First-principles data

| crystal | symmetry | theory | shear modulus [GPa] | Young's modulus (Y) [GPa] |
|---|---|---|---|---|
| Tl10Sr9O14 | C2/m | r²SCAN | 18 | 46 |
| hexagonal Ca3MnN3 | P63/m, No. 176 | r²SCAN | 50 | 126 |
| rhombohedral Ca3MgSnTe5 | R-3m, No. 166 | r²SCAN | 26 | 64 |
| hexagonal La10O3Si8 | P6/mmm, No. 191 | r²SCAN | 51 | 127 |